First-principles data

Crystal, Symmetry, System, Theory, Remark, Result
Pd₃Pt₂Zn₂(100) slab, C2/m, 4.4 Å slab, mBEEF, doubtful: it includes the strain energy of another functional's geometry, surface energy 1.64 J m⁻²
AlPdY₄Zn₂(101̄0) slab, R3̄m, 5.7 Å slab, HSE06 hybrid DFT, -, workfunction 3.18 eV
BBaF₂GaO₃, P6₃/m, "Na replacing Ba, sublattice concentration 1/6", DFT (PBEsol), -, net spin magnetization integrated over the cell 1 μB; maximum site-projected spin moment 0.062 μB
Mo₂O₉Zn₃, P2₁/m, "Ti replacing Zn (site 2 of 3), sublattice concentration 1/6", PBEsol+SOC, -, net spin magnetization integrated over the cell 1.993 μB; maximum site-projected spin moment 0.758 μB; maximum absolute site-resolved orbital moment m_orb 0.018 μB
CaLiPtSr, Cm, -, DFT-LDA, doubtful: it includes the strain energy of another functional's geometry, formation energy per atom -0.45 eV per atom
CCoMgY₂, P4/mmm, "Mn replacing Co, sublattice concentration 1/6", DFT (PBEsol), -, average DOS within approximately ±0.4 eV of the Fermi level 0.567 states/eV per atom
Ru₃Sn₇, Im3̄m, "Os replacing Ru, sublattice concentration 1/12", MS1, -, computed energy gap between occupied and unoccupied states 0.000 eV
Ag₃In₂Sn₂(001) slab, C2/m, 9.6 Å slab, r2SCAN meta-GGA, -, workfunction 4.33 eV
Ni₃Sn, I4/mmm, "Bi replacing Sn, sublattice concentration 1/8", DFT (PBEsol), -, substitution energy 1.38 eV
Cd2SnSe3S, Cm, -, MS2, doubtful: it includes the strain energy of another functional's geometry, ΔH_mix relative to Cd₂SnSe₄ (I4̄2m) and Cd₂SnS₄ (I4̄2m) 1.658 meV atom⁻¹
MoV₂(110) slab, I4/mmm, 6.4 Å slab, HSE06 hybrid DFT, -, workfunction 4.91 eV
IrRhW₂, -, "(110) slab, about 8 Å thick, with copper in place of the outermost rhodium", HSE06 hybrid DFT, -, workfunction 4.48 eV
CoFe₂Ge₈Ni, Immm, -, HSE06 hybrid DFT, doubtful, volume per atom 16.8 A^3/atom
IrMgSc₂(110) slab, P4/mmm, 17.6 Å slab, HSE03, -, computed energy gap 0.00 eV
AgCu(100) slab, P4/nmm, 8.5 Å slab, DFT (PBEsol), -, average DOS within approximately ±0.2 eV of the Fermi level 0.309 states/eV per atom
LaNiAuSn2, Cmme, "Bi substituting for Sn (5-fold site), 1 in 12", r2SCAN+SOC, doubtful: it includes the strain energy of another functional's geometry, substitution energy 0.52 eV